Simulation summary

rutile SnO2 (space group P42/mnm), C on O's site, charge +3, spin 1/2, about C1 symmetry, nucleus: Sn with 6 O at 1.98 to 2.29 Å, 3.16 Å from the atom with the most spin | HSE06 (remark: this charge is never the stable one; a lower, rearranged state exists; the isotropic part lacks core polarization) | principal ¹¹⁹Sn hyperfine coupling constant of smallest magnitude -99.1 MHz | A(¹¹⁹Sn) principal value (middle in magnitude) -100 MHz | principal ¹¹⁹Sn hyperfine coupling constant of largest magnitude -120 MHz